DFT results

With DFT-r2SCAN, we obtain for CaAg6Ge2 in No. 123 a density of electronic states g(E) within roughly 0.2 eV on either side of the Fermi level of 0.249 states/eV per atom.

With r²SCAN-L, we obtain for IrNi5 in No. 65 a density of electronic states g(E) within roughly 0.2 eV on either side of the Fermi level of 1.424 states/eV per atom, an electron spin polarization in an energy window around E_F of -51.58 % and a maximum spin magnetic moment on a single atom of 0.712 μ_B.

Calculations on γ′-Pt3Al (-1% biaxial strain in the (111) plane) with AM05 yield a density of electronic states g(E) within roughly 0.2 eV on either side of the Fermi level of 0.671 states/eV per atom and a ⟨v_F⟩ of 3.874 10⁵ m/s.

Calculations on CoCu in R-3m (at 10 GPa) with DFT (LDA) yield a density of electronic states g(E) within roughly 0.2 eV on either side of the Fermi level of 1.007 states/eV per atom, a ⟨v_F⟩ of 3.409 10⁵ m/s, an electron spin polarization in an energy window around E_F of -65.39 % and a maximum spin magnetic moment on a single atom of 1.546 μ_B.

Calculations on full-Heusler ZrCo2Ga (+1% biaxial strain in the (001) plane) with DFT-PBEsol yield a density of electronic states g(E) within roughly 0.2 eV on either side of the Fermi level of 0.488 states/eV per atom, a ⟨v_F⟩ of 2.923 10⁵ m/s, an electron spin polarization in an energy window around E_F of 61.00 %, a maximum spin magnetic moment on a single atom of 0.563 μ_B, a magnetocrystalline anisotropy energy (positive for an easy axis) of 0.000 meV per atom and a K_u of 0.003 MJ/m³.

Calculations on PdO2F in No. 20 (+3% biaxial strain in the (010) plane, other dimensions held) with OFR2 yield a density of electronic states g(E) within roughly 0.2 eV on either side of the Fermi level of 0.533 states/eV per atom.

With TM, we obtain for Y2Zr6SO in No. 225 a density of electronic states g(E) within roughly 0.2 eV on either side of the Fermi level of 0.654 states/eV per atom.

Calculations on TaMo2Pt2Al4 in C222 (at 4 GPa) with r²SCAN+SOC yield a density of electronic states g(E) within roughly 0.2 eV on either side of the Fermi level of 0.710 states/eV per atom.

With r²SCAN+SOC, we obtain for ZrHf2S in No. 63 a density of electronic states g(E) within roughly 0.2 eV on either side of the Fermi level of 0.509 states/eV per atom.

Calculations on Fe2C in I4/mcm (at 12 GPa) with DFT-r2SCAN yield a density of electronic states g(E) within roughly 0.2 eV on either side of the Fermi level of 0.614 states/eV per atom, an electron spin polarization in an energy window around E_F of -20.54 % and a maximum spin magnetic moment on a single atom of 2.271 μ_B.

With DFT-r2SCAN, we obtain for La2Lu2In2O in No. 139 a density of electronic states g(E) within roughly 0.2 eV on either side of the Fermi level of 0.473 states/eV per atom, a Voigt–Reuss–Hill shear modulus of 40.55 GPa, an isotropic Young's modulus in the Voigt–Reuss–Hill (VRH) scheme of 100.1 GPa, a single-crystal elastic constant C11 of 126.1 GPa, a single-crystal elastic constant C12 of 50.25 GPa and a single-crystal elastic constant C13 of 28.46 GPa.

With TPSS, we obtain for Rh2Pd3 in No. 166 a density of electronic states g(E) within roughly 0.2 eV on either side of the Fermi level of 1.755 states/eV per atom.

Calculations on Hf2TaS2Se4 in P3m1 (+0.8% uniaxial strain along [0001]) with rev-vdW-DF2 yield a density of electronic states g(E) within roughly 0.2 eV on either side of the Fermi level of 0.322 states/eV per atom, a ΔE vs. the undeformed cell of 0.128 meV per atom and a uniaxial tensile stress (negative in compression) of 0.321 GPa.

With BEEF-vdW, we obtain for LaMnAl in No. 74 a density of electronic states g(E) within roughly 0.2 eV on either side of the Fermi level of 0.965 states/eV per atom and a maximum spin magnetic moment on a single atom of 3.189 μ_B.

With AM05, we obtain for MnRhNiGa in Pmmm a density of electronic states g(E) within roughly 0.2 eV on either side of the Fermi level of 0.414 states/eV per atom, a ⟨v_F⟩ of 4.211 10⁵ m/s, an electron spin polarization in an energy window around E_F of 3.63 % and a maximum spin magnetic moment on a single atom of 3.580 μ_B.

With DFT (LDA), we obtain for HfZr4Zn5 in No. 123 a density of electronic states g(E) within roughly 0.2 eV on either side of the Fermi level of 0.299 states/eV per atom.